Computed values

Calculations on the nickel hexafluoroantimonate (001) surface [P-1, no. 2] (terminated by F over F, F and Sb, from the bulk band edges) with r2SCAN+U+rVV10 yield an electron affinity of 5.91 eV.
With PBE0, we obtain for the V$_{\mathrm{O}}$-V$_{\mathrm{Ge}}$ associate in α-quartz germanium oxide (remark: the host may rearrange around v_Ge–v_O(-4); v_Ge–v_O(-4) may not be converged; v_Ge–v_O can rearrange into a lower defect) a transition level above valence band (-2/-4) of 5.81 eV.
With r²SCAN, we obtain for the (110) surface of chalcopyrite ZnSnN2 [I-42d] (ending in ZnSnN2 over ZnSnN2, from the bulk band edges) an electron affinity of 5.26 eV.
With r2SCAN with HSE06 band edges, we obtain for a V$_{\mathrm{Mo}}$ center in Mo$_{4}$Nd$_{2}$TlLiO$_{16}$ [C2/c, no. 15] (8f site at (0.01, 0.25, 0.65), most favorable growth conditions for the defect) a formation energy with Fermi level at valence band top (charge +2) of 4.15 eV, a formation energy with Fermi level at valence band top (charge +1) of 3.87 eV, a formation energy with Fermi level at valence band top (charge -1) of 7.02 eV, a formation energy with Fermi level at valence band top (charge -2) of 8.78 eV, a formation energy with Fermi level at valence band top (charge -3) of 10.77 eV and a formation energy with Fermi level at valence band top (charge -5) of 16.29 eV.
Calculations on Sn on In's site in YSc2In3Se6 [C2/m] (site 2d at 0 0.5 0.5) with r2SCAN+rVV10 with HSE06 band edges (remark: further charges may be stable) yield a unpaired electrons (charge +1) of 0.00, a unpaired electrons (charge -1) of 2 and a unpaired electrons (charge -3) of 0.00.
Calculations on a N$_{\mathrm{O}}$ center in AgIrS$_{2}$O$_{8}$ [C2/m, no. 12] (8j site at (0.02, 0.26, 0.29)) with r2SCAN with HSE06 band edges yield a zero phonon line (hole capture at charge -1) of 1.83 eV, a relaxation energy (hole capture at charge -1) of 0.63 eV, a mean phonon energy (hole capture at charge -1) of 75 meV, a classical barrier to nonradiative capture (hole capture at charge -1) of 0.58 eV, an emission peak if radiative (hole capture at charge -1) of 1.20 eV and an emission width at 300 K (hole capture at charge -1) of 0.54 eV.
Calculations on the In$_{7}$Sr$_{11}$ (100) surface [Fm-3m, no. 225] (terminated by 4 Sr over 4 Sr and 4 In and, on the other side, terminated by Sr$_{6}$In$_{4}$ over 4 Sr) with r²SCAN yield a mean surface energy of 0.51 J/m² and a mean tensile surface stress averaged over directions of 0.4 N/m.
With HSE, we obtain for the VTi$_{2}$O$_{4}$ (010) surface [Fdd2, no. 43] (terminated by 2 O over Ti$_{2}$V, from the bulk band edges) an ionization potential of 4.50 eV.
Calculations on Si at infinite dilution in Al$_{3}$V$_{12}$C$_{8}$ [P6$_{3}$/mcm, no. 193] with r²SCAN (remark: it replaces Al; with a chemical potential of -0.76 eV for the replaced atom) yield a heat of solution from its element of -0.63 eV.
Calculations on the (001) surface of weberite-type La3TaO7 [Cmcm] (ending in 2 O over LaTa, from the bulk band edges) with r²SCAN yield an ionization potential of 6.01 eV.
Calculations on the Zr$_{\mathrm{Hf}}$-Si$_{\mathrm{Hf}}$ associate in monoclinic hafnium dioxide [P2$_{1}$/c, no. 14] with PBE0 (remark: some electrons of Si_Hf–Zr_Hf(-2) may be the host's own) yield a transition level above valence band (-1/-2) of 5.36 eV.
Calculations on a Se$_{\mathrm{S}}$ center in lithium hexathiohypodiphosphate [P-3m1, no. 164] (Wyckoff 6i, x = 0.23, y = 0.77, z = 0.24, growth conditions giving the defect its lowest formation energy) with r2SCAN with HSE06 band edges (remark: further charges may be stable) yield a formation energy with Fermi level in mid gap of 0.09 eV.